Task: estimate the DFT (LDA) result for Sc<sub>2</sub>AlGaO<sub>6</sub> (scandium aluminum gallium oxide) (R3, #146) (+3.6% biaxial strain in the (0001) plane, other dimensions held).
Answer: electron effective mass 0.52 m_0